Calculated properties

Within r²SCAN, BaPdP (P-6m2, No. 187) is found to have a product of resistivity and electron mean free path in the ab plane of 12.64 10⁻¹⁶ Ω m² and an out-of-plane (c-axis) ρλ product of 170.0 10⁻¹⁶ Ω m². Within r²SCAN, Ru2Pt (I4/mmm, No. 139) is found to have a product of resistivity and electron mean free path in the ab plane of 4.420 10⁻¹⁶ Ω m² and an out-of-plane (c-axis) ρλ product of 10.39 10⁻¹⁶ Ω m². Within GGA-PBEsol, Ag2Cu3 (R-3m, No. 166) is found to have a product of resistivity and electron mean free path in the ab plane of 9.485 10⁻¹⁶ Ω m², an out-of-plane (c-axis) ρλ product of 12.56 10⁻¹⁶ Ω m², a polycrystalline Poisson's ratio ν (Hill average) of 0.335, a polycrystalline longitudinal elastic wave velocity v_l of 4.491 km s⁻¹, a transverse sound velocity v_t of the polycrystalline aggregate of 2.236 km s⁻¹ and a Debye temperature from elastic constants of 305.8 K. ruthenium monoboride (RuB) (I4_1md, No. 109) was studied in r²SCAN, where its product of resistivity and electron mean free path in the ab plane equals 9.754 10⁻¹⁶ Ω m² and its out-of-plane (c-axis) ρλ product equals 10.18 10⁻¹⁶ Ω m². Within GGA-PBEsol, YZr2Al (P4/mmm) is found to have a product of resistivity and electron mean free path in the ab plane of 35.34 10⁻¹⁶ Ω m², an out-of-plane (c-axis) ρλ product of 20.79 10⁻¹⁶ Ω m², a polycrystalline Poisson's ratio ν (Hill average) of 0.258, a polycrystalline longitudinal elastic wave velocity v_l of 5.128 km s⁻¹, a transverse sound velocity v_t of the polycrystalline aggregate of 2.929 km s⁻¹ and a Debye temperature from elastic constants of 346.8 K. Within r²SCAN, WMoRh2 (I4/mmm) is found to have a product of resistivity and electron mean free path in the ab plane of 7.504 10⁻¹⁶ Ω m² and an out-of-plane (c-axis) ρλ product of 8.265 10⁻¹⁶ Ω m². Within GGA-PBEsol, TaPt2Ag (P4/mmm, No. 123) (cell parameters taken from HfPt2Ag) is found to have a product of resistivity and electron mean free path in the ab plane of 11.41 10⁻¹⁶ Ω m² and an out-of-plane (c-axis) ρλ product of 11.70 10⁻¹⁶ Ω m². Within GGA-PBEsol, Ti2Te (I4/mmm, No. 139) is found to have a product of resistivity and electron mean free path in the ab plane of 12.47 10⁻¹⁶ Ω m² and an out-of-plane (c-axis) ρλ product of 9.943 10⁻¹⁶ Ω m². face-centered cubic platinum (+2% axial strain in the [111] direction) was studied in r2SCAN+rVV10, where its product of resistivity and electron mean free path in the ab plane equals 3.472 10⁻¹⁶ Ω m², its out-of-plane (c-axis) ρλ product equals 3.958 10⁻¹⁶ Ω m², its elastic strain energy equals 3.191 meV atom⁻¹ and its applied uniaxial stress (σ > 0 for tension) equals 3.609 GPa. MoRuAl (I4mm, No. 107) was studied in r²SCAN, where its product of resistivity and electron mean free path in the ab plane equals 11.97 10⁻¹⁶ Ω m² and its out-of-plane (c-axis) ρλ product equals 11.69 10⁻¹⁶ Ω m². TaRu3 (I4/mmm) (on the lattice of WRu3) was studied in r²SCAN, where its product of resistivity and electron mean free path in the ab plane equals 5.712 10⁻¹⁶ Ω m² and its out-of-plane (c-axis) ρλ product equals 5.660 10⁻¹⁶ Ω m². YAlGa (P-6m2, No. 187) was studied in r²SCAN, where its product of resistivity and electron mean free path in the ab plane equals 16.27 10⁻¹⁶ Ω m² and its out-of-plane (c-axis) ρλ product equals 11.26 10⁻¹⁶ Ω m². ZrTiN2 (R-3m, No. 166) was studied in GGA-PBEsol, where its product of resistivity and electron mean free path in the ab plane equals 7.252 10⁻¹⁶ Ω m², its out-of-plane (c-axis) ρλ product equals 6.578 10⁻¹⁶ Ω m² and its energy relative to the P-6m2 phase equals -83.96 meV atom⁻¹. Au2In (I4/mcm, No. 140) was studied in GGA-PBEsol, where its product of resistivity and electron mean free path in the ab plane equals 14.32 10⁻¹⁶ Ω m², its out-of-plane (c-axis) ρλ product equals 10.34 10⁻¹⁶ Ω m², its polycrystalline Poisson's ratio ν (Hill average) equals 0.362, its polycrystalline longitudinal elastic wave velocity v_l equals 3.280 km s⁻¹, its transverse sound velocity v_t of the polycrystalline aggregate equals 1.525 km s⁻¹ and its Debye temperature from elastic constants equals 187.2 K. Within r²SCAN, CaLaSe2 (P4/mmm, No. 123) is found to have a product of resistivity and electron mean free path in the ab plane of 19.69 10⁻¹⁶ Ω m² and an out-of-plane (c-axis) ρλ product of 23.09 10⁻¹⁶ Ω m². face-centered cubic palladium (-1.6% axial strain in the [111] direction) was studied in r²SCAN, where its product of resistivity and electron mean free path in the ab plane equals 4.686 10⁻¹⁶ Ω m², its out-of-plane (c-axis) ρλ product equals 3.877 10⁻¹⁶ Ω m², its elastic strain energy equals 1.882 meV atom⁻¹ and its applied uniaxial stress (σ > 0 for tension) equals -2.784 GPa. Within r²SCAN, MoRh2Zn (I4/mmm, No. 139) is found to have a product of resistivity and electron mean free path in the ab plane of 14.09 10⁻¹⁶ Ω m² and an out-of-plane (c-axis) ρλ product of 12.60 10⁻¹⁶ Ω m². Within GGA-PBEsol, Ba2Au3 (R-3m, No. 166) is found to have a product of resistivity and electron mean free path in the ab plane of 21.01 10⁻¹⁶ Ω m², an out-of-plane (c-axis) ρλ product of 22.92 10⁻¹⁶ Ω m², a polycrystalline Poisson's ratio ν (Hill average) of 0.338, a polycrystalline longitudinal elastic wave velocity v_l of 2.519 km s⁻¹, a transverse sound velocity v_t of the polycrystalline aggregate of 1.248 km s⁻¹ and a Debye temperature from elastic constants of 133.6 K. Within GGA-PBEsol, ScPt2Zn3 (P6/mmm, No. 191) is found to have a product of resistivity and electron mean free path in the ab plane of 12.29 10⁻¹⁶ Ω m², an out-of-plane (c-axis) ρλ product of 6.578 10⁻¹⁶ Ω m², a polycrystalline Poisson's ratio ν (Hill average) of 0.333, a polycrystalline longitudinal elastic wave velocity v_l of 4.506 km s⁻¹, a transverse sound velocity v_t of the polycrystalline aggregate of 2.257 km s⁻¹ and a Debye temperature from elastic constants of 299.9 K. B2 RuAl (Pm-3m) (-3.6% uniaxial strain along [001]) was studied in GGA-PBEsol, where its product of resistivity and electron mean free path in the ab plane equals 5.793 10⁻¹⁶ Ω m², its out-of-plane (c-axis) ρλ product equals 4.998 10⁻¹⁶ Ω m², its elastic strain energy equals 14.06 meV atom⁻¹ and its applied uniaxial stress (σ > 0 for tension) equals -9.763 GPa. Within DFT-LDA, L10 TiIr is found to have a product of resistivity and electron mean free path in the ab plane of 7.040 10⁻¹⁶ Ω m² and an out-of-plane (c-axis) ρλ product of 5.084 10⁻¹⁶ Ω m². TiTa2 (I4/mmm) (on the lattice of TiV2) was studied in r²SCAN, where its product of resistivity and electron mean free path in the ab plane equals 3.467 10⁻¹⁶ Ω m² and its out-of-plane (c-axis) ρλ product equals 4.568 10⁻¹⁶ Ω m². Within r²SCAN, AuAg2In (I-4m2, No. 119) is found to have a product of resistivity and electron mean free path in the ab plane of 9.882 10⁻¹⁶ Ω m² and an out-of-plane (c-axis) ρλ product of 8.324 10⁻¹⁶ Ω m². NbWAl (I4mm, No. 107) was studied in SOGGA, where its product of resistivity and electron mean free path in the ab plane equals 19.66 10⁻¹⁶ Ω m² and its out-of-plane (c-axis) ρλ product equals 13.43 10⁻¹⁶ Ω m². Ti3CuAl2 (P4/mmm, No. 123) was studied in optPBE-vdW, where its product of resistivity and electron mean free path in the ab plane equals 11.06 10⁻¹⁶ Ω m², its out-of-plane (c-axis) ρλ product equals 19.52 10⁻¹⁶ Ω m², its polycrystalline Poisson's ratio ν (Hill average) equals 0.278, its polycrystalline longitudinal elastic wave velocity v_l equals 6.510 km s⁻¹, its transverse sound velocity v_t of the polycrystalline aggregate equals 3.607 km s⁻¹ and its Debye temperature from elastic constants equals 478.2 K. Y3PtZn2 (P4/mmm) was studied in GGA-PBEsol, where its product of resistivity and electron mean free path in the ab plane equals 13.16 10⁻¹⁶ Ω m², its out-of-plane (c-axis) ρλ product equals 25.21 10⁻¹⁶ Ω m², its polycrystalline Poisson's ratio ν (Hill average) equals 0.289, its polycrystalline longitudinal elastic wave velocity v_l equals 4.185 km s⁻¹, its transverse sound velocity v_t of the polycrystalline aggregate equals 2.281 km s⁻¹ and its Debye temperature from elastic constants equals 273.1 K. RuCuNiAl3 (P3m1, No. 156) was studied in GGA-PBEsol, where its product of resistivity and electron mean free path in the ab plane equals 9.423 10⁻¹⁶ Ω m², its out-of-plane (c-axis) ρλ product equals 9.691 10⁻¹⁶ Ω m², its polycrystalline Poisson's ratio ν (Hill average) equals 0.365, its polycrystalline longitudinal elastic wave velocity v_l equals 6.009 km s⁻¹, its transverse sound velocity v_t of the polycrystalline aggregate equals 2.773 km s⁻¹ and its Debye temperature from elastic constants equals 399.4 K. Within DFT-LDA, YTaN2 (R-3m, No. 166) is found to have a product of resistivity and electron mean free path in the ab plane of 9.091 10⁻¹⁶ Ω m² and an out-of-plane (c-axis) ρλ product of 14.37 10⁻¹⁶ Ω m². Within GGA-PBEsol, Ti2AlN (R3m) is found to have a product of resistivity and electron mean free path in the ab plane of 12.78 10⁻¹⁶ Ω m², an out-of-plane (c-axis) ρλ product of 18.93 10⁻¹⁶ Ω m² and an energy relative to the P63/mmc phase of 22.62 meV atom⁻¹. Within WC, LaScGa2 (P4/mmm, No. 123) is found to have a product of resistivity and electron mean free path in the ab plane of 15.14 10⁻¹⁶ Ω m² and an out-of-plane (c-axis) ρλ product of 25.96 10⁻¹⁶ Ω m². MoPt5 (P-62m, No. 189) was studied in GGA-PBEsol, where its product of resistivity and electron mean free path in the ab plane equals 8.047 10⁻¹⁶ Ω m², its polycrystalline Poisson's ratio ν (Hill average) equals 0.381, its polycrystalline longitudinal elastic wave velocity v_l equals 4.494 km s⁻¹, its transverse sound velocity v_t of the polycrystalline aggregate equals 1.972 km s⁻¹ and its Debye temperature from elastic constants equals 268.7 K. In2NAs (R3m, No. 160) was studied in r²SCAN, where its product of resistivity and electron mean free path in the ab plane equals 49.01 10⁻¹⁶ Ω m² and its out-of-plane (c-axis) ρλ product equals 104.2 10⁻¹⁶ Ω m².